| Formula | System | Method | Remark | Segregation energy from a substitutional site in bulk Mo (negative if bound) [eV] |
|---|---|---|---|---|
| Ta segregated at the Σ5 (310)[001] symmetric tilt grain boundary in bcc Mo | Mo-site substitution at the loosest site, GB area per solute 0.78 nm² | DFT-r2SCAN | this method missed its lab check | 0.03 |